DFT results

Calculations on NaAlP₂O₇ (space group #14) with r2SCAN + spin-orbit coupling yield a magnitude of the valence-band spin splitting of 0.00 meV, a spin-splitting parameter α of the valence band of 0.00 eV Å, a SOC-induced conduction-band spin splitting of 0.00 meV and a spin-splitting coefficient αCB of 0.00 eV Å.

With r2SCAN + spin-orbit coupling, we obtain for Sr₃CaBi₂O₉ (space group #2) a magnitude of the valence-band spin splitting of 0.00 meV, a spin-splitting parameter α of the valence band of 0.00 eV Å, a SOC-induced conduction-band spin splitting of 0.00 meV and a spin-splitting coefficient αCB of 0.00 eV Å.

Calculations on Cs₂TlSn₂Br₇ (space group #139) with r2SCAN + spin-orbit coupling yield a magnitude of the valence-band spin splitting of 0.00 meV, a spin-splitting parameter α of the valence band of 0.00 eV Å, a SOC-induced conduction-band spin splitting of 0.00 meV and a spin-splitting coefficient αCB of 0.00 eV Å.

Calculations on NOCl (space group #14) with r2SCAN + spin-orbit coupling yield a magnitude of the valence-band spin splitting of 0.00 meV, a spin-splitting parameter α of the valence band of 0.00 eV Å, a SOC-induced conduction-band spin splitting of 0.00 meV and a spin-splitting coefficient αCB of 0.00 eV Å.